Simulation summary

With HSEsol, we obtain for Ti<sub>2</sub>V<sub>4</sub>Pd<sub>3</sub> (space group Fmm2) (remark: doubtful: it includes the strain energy of another functional's geometry) a mixing energy relative to Ti<sub>2</sub>Pd and V<sub>2</sub>Pd in the I4/mmm structure of 32.61 meV per atom.